Calculated properties

Co2PdFe4 (I4mm), +1.6% biaxial strain in the (110) plane | EAM (force field) | energy relative to the unstrained cell: 5.840 meV/atom | mean in-plane stress, positive in tension: 4.728 GPa
C$_{16}$H$_{10}$ZnN$_4$S$_4$ (C2, no. 5), biaxial ε$_∥$ = +2%, (010) plane | r2SCAN+D3(BJ)-ATM | mean electron mass: 2.50 m_e
Al2 B1 N4 Y1 (P2/m, no. 10) | MS0 | hole mass (harmonic mean over directions): 0.457 m_e
Cl4 Sb4 Se3 Te1 (P3m1, no. 156) | TPSSh | theoretical band gap: 1.64 eV
Cu2 Se3 Te1 Zn1 Zr1 (Cm, no. 8) | DFT-PBEsol | density: 6.152 g/cm³ | mean distance to the nearest neighbour: 2.419 Å | lattice constant a: 7.695 Å | lattice constant b: 8.170 Å | lattice constant c: 6.389 Å | β of the conventional cell: 119.4 °
Pb3ZnSSe3 (Amm2), at 1.5 GPa | DFT-PBEsol | volume: 25.8 Å³/atom
IrRuZnGa intermetallic (F$\bar{4}$3m, no. 216) | PET-OMat-S (machine-learned potential) | lowest optical phonon at the zone centre (negative if imaginary): 113.5 cm⁻¹
C$_{10}$H$_{10}$Au$_2$Cl$_2$N$_2$Se$_2$ (P$\bar{1}$, no. 2) | HSE06+D3 (remark: doubtful) | mean electron mass: 4.52 m_e
Al1 Ga1 S2 Se1 (Cmc2$_1$, no. 36) | DFT-r2SCAN (remark: doubtful: it includes the strain energy of another functional's geometry) | energy of formation: -0.97 eV/atom
Pb7 S3 Se3 Te1 (R3m, no. 160), biaxial ε$_∥$ = -1%, (0001) plane | DFT-PBEsol | volume: 27.6 Å³/atom
Ge3 Ni5 Pt3 Si5 (Cm, no. 8) | PET-OMat-S (machine-learned potential) | shear modulus (Hill average): 59.32 GPa | Young's modulus (Hill average): 157.6 GPa | Poisson's ratio (Hill average): 0.328 | longitudinal speed of sound in a polycrystal: 5.026 km/s | transverse speed of sound in a polycrystal: 2.540 km/s | elastic Debye temperature: 352.1 K
Cd$_3$CaO$_4$ (cadmium calcium oxide) (Cmmm, no. 65), biaxial ε$_∥$ = -0.5%, (001) plane | DFT-r2SCAN | energy relative to the unstrained cell: 0.532 meV/atom | mean in-plane stress, positive in tension: -1.133 GPa